HSE06 on r2SCAN+rVV10 geometries gives (Zn, Si) co-doped layered hexagonal Al0.75Sc0.25N with 8.33% Zn and 8.33% Si on the cation sites, layers held flat (zero stress, one Al28Sc12Si4Zn4N48 special quasirandom structure (SQS)) (remark: not checked against measurements) a valence band offset relative to the wurtzite phase (anion-aligned) of 0.69 eV and a ΔCBM vs. wurtzite, anion alignment of -0.10 eV. HSE06 on r2SCAN+rVV10 geometries gives ZB GaN containing 16.7% magnesium and 16.7% silicon (cation basis) (zero stress, one Ga32Mg8Si8N48 special quasirandom structure (SQS)) (remark: not checked against measurements) a valence band offset relative to the wurtzite phase (anion-aligned) of -0.36 eV and a ΔCBM vs. wurtzite, anion alignment of -0.10 eV. HSE06 on r2SCAN+rVV10 geometries gives B3-type AlN with Gd at 8.33% cation-site occupancy (zero stress, one Al44Gd4N48 special quasirandom structure (SQS)) (remark: not checked against measurements; 4f levels left out) a valence band offset relative to the wurtzite phase (anion-aligned) of -0.15 eV and a ΔCBM vs. wurtzite, anion alignment of -0.81 eV. HSE06 on r2SCAN+rVV10 geometries predicts that In-substituted Al0.67Sc0.33N in the layered hexagonal phase, kept flat, with In at 16.7% cation-site occupancy (zero stress, one Al24Sc16In8N48 special quasirandom structure (SQS)) (remark: not checked against measurements) has a valence band offset relative to the wurtzite phase (anion-aligned) of 1.08 eV and a ΔCBM vs. wurtzite, anion alignment of 0.18 eV. HSE06 on r2SCAN+rVV10 geometries gives B1-phase Al0.67Sc0.33N with Gd occupying 12.5% of cation sites (zero stress, one Al26Sc16Gd6N48 special quasirandom structure (SQS)) (remark: not checked against measurements; 4f levels left out) a valence band offset relative to the wurtzite phase (anion-aligned) of 1.04 eV and a ΔCBM vs. wurtzite, anion alignment of -1.15 eV. HSE06 on r2SCAN+rVV10 geometries predicts that zinc blende Al0.67Sc0.33N with Ca on 4.17% of the cation sites and Si on 4.17% of the cation sites (stress-free, one quasi-random Al28Sc16Si2Ca2N48 cell) (remark: not checked against measurements) has a valence band offset relative to the wurtzite phase (anion-aligned) of 0.13 eV and a ΔCBM vs. wurtzite, anion alignment of -0.50 eV. HSE06 on r2SCAN+rVV10 geometries gives zinc blende GaN with Zn on 25% of the cation sites and Nb on 12.5% of the cation sites (stress-free, one quasi-random Ga30Zn12Nb6N48 cell) (remark: not checked against measurements) a valence band offset relative to the wurtzite phase (anion-aligned) of -0.21 eV and a ΔCBM vs. wurtzite, anion alignment of -0.20 eV. HSE06 on r2SCAN+rVV10 geometries gives B3 (zinc blende) Al0.75Sc0.25N with compensating vacancy fractions of 4.17% on the cation site and 4.17% on the N site (zero stress, one Al34Sc12N46 special quasirandom structure (SQS)) (remark: not checked against measurements) a valence band offset relative to the wurtzite phase (anion-aligned) of 0.26 eV and a ΔCBM vs. wurtzite, anion alignment of -0.58 eV. HSE06 on r2SCAN+rVV10 geometries predicts that rock salt ZnO with Sr on 8.33% of the cation sites (stress-free, one quasi-random Zn44Sr4O48 cell) (remark: not checked against measurements) has a valence band offset relative to the wurtzite phase (anion-aligned) of 0.04 eV and a ΔCBM vs. wurtzite, anion alignment of 0.22 eV. HSE06 on r2SCAN+rVV10 geometries gives ZB AlN containing 4.17% magnesium and 4.17% hafnium (cation basis) (zero stress, one Al44Mg2Hf2N48 special quasirandom structure (SQS)) (remark: not checked against measurements) a valence band offset relative to the wurtzite phase (anion-aligned) of 0.54 eV and a ΔCBM vs. wurtzite, anion alignment of -1.20 eV. HSE06 on r2SCAN+rVV10 geometries gives B1-phase AlN with Cr occupying 4.17% of cation sites (zero stress, one Al46Cr2N48 special quasirandom structure (SQS)) (remark: not checked against measurements) a valence band offset relative to the wurtzite phase (anion-aligned) of -0.82 eV and a ΔCBM vs. wurtzite, anion alignment of 1.41 eV. HSE06 on r2SCAN+rVV10 geometries predicts that B1-phase AlN with Lu occupying 16.7% of cation sites (zero stress, one Al40Lu8N48 special quasirandom structure (SQS)) (remark: not checked against measurements) has a valence band offset relative to the wurtzite phase (anion-aligned) of 1.34 eV and a ΔCBM vs. wurtzite, anion alignment of -0.27 eV. HSE06 on r2SCAN+rVV10 geometries predicts that layered hexagonal (held flat) GaN with Mg on 8.33% of the cation sites and O on 8.33% of the anion sites (stress-free, one quasi-random Ga44Mg4N44O4 cell) (remark: not checked against measurements) has a valence band offset relative to the wurtzite phase (anion-aligned) of 0.49 eV and a ΔCBM vs. wurtzite, anion alignment of 0.06 eV. HSE06 on r2SCAN+rVV10 geometries gives Be-doped rocksalt GaN with 12.5% cation substitution and charge-compensating vacancies on 4.17% of the nitrogen sites (zero stress, one Ga42Be6N46 special quasirandom structure (SQS)) (remark: not checked against measurements) a valence band offset relative to the wurtzite phase (anion-aligned) of 0.15 eV and a ΔCBM vs. wurtzite, anion alignment of 0.32 eV. HSE06 on r2SCAN+rVV10 geometries gives zinc blende Al0.75Sc0.25N with Ca on 18.8% of the cation sites and compensating vacancies on 6.25% of the N sites (stress-free, one quasi-random Al27Sc12Ca9N45 cell) (remark: not checked against measurements) a valence band offset relative to the wurtzite phase (anion-aligned) of -0.25 eV and a ΔCBM vs. wurtzite, anion alignment of -0.49 eV. HSE06 on r2SCAN+rVV10 geometries predicts that B1-phase Al0.75Sc0.25N with Y occupying 12.5% of cation sites (zero stress, one Al30Sc12Y6N48 special quasirandom structure (SQS)) (remark: not checked against measurements) has a valence band offset relative to the wurtzite phase (anion-aligned) of 1.10 eV and a ΔCBM vs. wurtzite, anion alignment of -1.14 eV. HSE06 on r2SCAN+rVV10 geometries predicts that ZB GaN containing 12.5% calcium and 12.5% silicon (cation basis) (zero stress, one Ga36Ca6Si6N48 special quasirandom structure (SQS)) (remark: not checked against measurements) has a valence band offset relative to the wurtzite phase (anion-aligned) of -0.15 eV and a ΔCBM vs. wurtzite, anion alignment of -0.06 eV. HSE06 on r2SCAN+rVV10 geometries predicts that layered hexagonal (held flat) Al0.83Sc0.17N with In on 16.7% of the cation sites (stress-free, one quasi-random Al32Sc8In8N48 cell) (remark: not checked against measurements) has a valence band offset relative to the wurtzite phase (anion-aligned) of 1.02 eV and a ΔCBM vs. wurtzite, anion alignment of 0.26 eV. HSE06 on r2SCAN+rVV10 geometries gives B3-type GaN with Er at 8.33% cation-site occupancy (zero stress, one Ga44Er4N48 special quasirandom structure (SQS)) (remark: not checked against measurements; 4f levels left out) a valence band offset relative to the wurtzite phase (anion-aligned) of -0.02 eV and a ΔCBM vs. wurtzite, anion alignment of -0.15 eV. HSE06 on r2SCAN+rVV10 geometries predicts that ZB AlN containing 8.33% boron and 8.33% lutetium (cation basis) (zero stress, one Al40B4Lu4N48 special quasirandom structure (SQS)) (remark: not checked against measurements) has a valence band offset relative to the wurtzite phase (anion-aligned) of -0.22 eV and a ΔCBM vs. wurtzite, anion alignment of -1.02 eV. HSE06 on r2SCAN+rVV10 geometries gives B3-type AlN with Ga at 16.7% cation-site occupancy (zero stress, one Al40Ga8N48 special quasirandom structure (SQS)) (remark: not checked against measurements) a valence band offset relative to the wurtzite phase (anion-aligned) of -0.12 eV and a ΔCBM vs. wurtzite, anion alignment of -0.76 eV. HSE06 on r2SCAN+rVV10 geometries gives Mg-doped rocksalt Al0.67Sc0.33N with 18.8% cation substitution and charge-compensating vacancies on 6.25% of the nitrogen sites (zero stress, one Al23Sc16Mg9N45 special quasirandom structure (SQS)) (remark: not checked against measurements) a valence band offset relative to the wurtzite phase (anion-aligned) of 0.34 eV and a ΔCBM vs. wurtzite, anion alignment of 0.00 eV. HSE06 on r2SCAN+rVV10 geometries gives B3-type Al0.83Sc0.17N with Gd at 12.5% cation-site occupancy (zero stress, one Al34Sc8Gd6N48 special quasirandom structure (SQS)) (remark: not checked against measurements; 4f levels left out) a valence band offset relative to the wurtzite phase (anion-aligned) of -0.07 eV and a ΔCBM vs. wurtzite, anion alignment of -0.47 eV. HSE06 on r2SCAN+rVV10 geometries gives ZB AlN containing 8.33% calcium and 4.17% tantalum (cation basis) (zero stress, one Al42Ca4Ta2N48 special quasirandom structure (SQS)) (remark: not checked against measurements) a valence band offset relative to the wurtzite phase (anion-aligned) of 0.45 eV and a ΔCBM vs. wurtzite, anion alignment of -0.67 eV.